formula; symmetry; functional; formation energy per atom [eV per atom]
η-Nb3Fe3N; Fd-3m; r²SCAN+rVV10; -0.50
Cu11Mn13O32; R32; r²SCAN+U; -1.50
orthorhombic MgNiGeO4; Pnma; r²SCAN+U; -2.10
monoclinic Ba2PaP3; C2/m; r2SCAN meta-GGA; -1.38
triclinic La27Pt17Pb; P1; r2SCAN meta-GGA; -1.02
rhombohedral La4ScTe5; R-3m; r²SCAN+rVV10; -1.72
tetragonal ScRuAl; P4/nmm; r2SCAN meta-GGA; -0.63
orthorhombic MoRu3P2; Pmn21; r2SCAN meta-GGA; -0.55